Simulation summary

DFT (r2SCAN) gives GaPt4Nb9 (space group I4/mcm) an absorption of a small sphere in water (400 to 700 nm) of 11 μm²/μm³ and an absorption of a small sphere in water (700 to 1350 nm) of 3.5 μm²/μm³.
DFT (r2SCAN) gives Al2Ir2NiMnV2 (space group P-4m2) an absorption of a small sphere in water (400 to 700 nm) of 12 μm²/μm³ and an absorption of a small sphere in water (700 to 1350 nm) of 5.6 μm²/μm³.